Computed values

1. Li6BaCa3P2N8 in P21/c: an estimate of Ce³⁺'s light (r2SCAN+U ΔSCF and a learned potential's force constants) estimated Ce³⁺ Stokes shift 0.33 eV, estimated spectral width of each of the two luminescence bands of trivalent cerium at 300 K 253 meV
2. BiAs3O6 in Pc: r2SCAN bulk modulus K 19 GPa
3. Y10Pt5Bi in P4/nbm: BEEF-vdW ρ 8.38 g/cm³, signed distance to the hull of all other phases (positive above) 24 meV atom⁻¹, electronic DOS g(E_F) 1.03 per eV per atom
4. Ti4WC5 in I4/m: r2SCAN net magnetic moment μ 0.00 μ_B/atom
5. Ba2Ca2LaFe5O13 in Ima2: r2SCAN+U maximum local magnetic moment 3.87 μ_B, saturation magnetisation μ_0M_s 0.00 T, ferromagnetic stabilization energy relative to the lowest competing magnetic order -237 meV per magnetic atom
6. Pt8Ge in P-31m: r2SCAN ρ 19.78 g/cm³, signed distance to the hull of all other phases (positive above) 68 meV atom⁻¹, cohesive energy 5.55 eV per atom, electronic DOS g(E_F) 1.21 per eV per atom
7. yttrium sesquiselenide (Y2Se3) in Fddd, (010) facet: the study of adsorption in HSE06 (starting from r2SCAN's structures) adsorption energy E_ads of O at the HSE06 level 1.16 eV, adsorption energy E_ads of S at the HSE06 level -0.08 eV, oxygen adsorption energy minus sulfur adsorption energy with the HSE06 hybrid functional 1.24 eV
8. β-gallium(II) sulfide in P63/mmc: the RPA on parting layers (on PBEsol's orbitals, with rev-vdW-DF2's spacing and relaxation) RPA exfoliation energy 13.3 meV/Å²
9. LaPtCd2(112) slab in Cmcm: r2SCAN+rVV10 surface formation energy 1.18 J m⁻²
10. NaTaW2N4 in P63/mmc: r2SCAN ρ 12.29 g/cm³, signed distance to the hull of all other phases (positive above) -34 meV atom⁻¹, cohesive energy 6.35 eV per atom, electronic DOS g(E_F) 0.07 per eV per atom
11. ScIn5Al6O18 in Cm: r2SCAN ρ 5.06 g/cm³, signed distance to the hull of all other phases (positive above) 39 meV atom⁻¹, cohesive energy 5.66 eV per atom
12. KCa7GaSn6Te7O42 in P1: r2SCAN+rVV10 volume per atom 13.5 Å^3/atom
13. Ba2Sr3O(O2)4 in P1: HSE06 calculated bandgap energy 4.67 eV
14. Ti8C2N3 in C2/m: r2SCAN bulk modulus K 192 GPa
15. NaCuAl2Si in P4/nmm: r2SCAN modulus of rigidity 33.4 GPa, Young's modulus 83.1 GPa
16. Na2PtCuAl4Ge2(103) slab in P4mm: r2SCAN surface formation energy 0.94 J m⁻²
17. TiCrFe2Sb2 in I-42d: PBEsol bulk modulus K 171 GPa
18. IrTaO4 in P21/c: HSE06 volume per atom 11.3 Å^3/atom
19. Cr3Si5B in C2: r2SCAN volume per atom 11.0 Å^3/atom
20. LaTaO4 in C2/c: r2SCAN with spin-orbit coupling, ΔSCF scaled to measurement Bi³⁺ A-band absorption energy 4.36 eV
21. Mo2NiRu in Pmmn: r2SCAN volume per atom 13.7 Å^3/atom
22. YCuO2 in Pnma, without spin polarization: r2SCAN+U ΔH_f -2.66 eV per atom
23. Sc2BiO in P4/nmm: r2SCAN ρ 6.97 g/cm³, signed distance to the hull of all other phases (positive above) 52 meV atom⁻¹, cohesive energy 5.30 eV per atom, electronic DOS g(E_F) 0.46 per eV per atom
24. stannous sulfate (SnSO4) in Pnma, (100) facet: r2SCAN (remark: about 1.5 eV less on a face of like energy; the crystal distorts in a learned potential) VBM depth below vacuum (semi-local functional) 8.31 eV, E_vac − E_CBM (semilocal DFT) 3.60 eV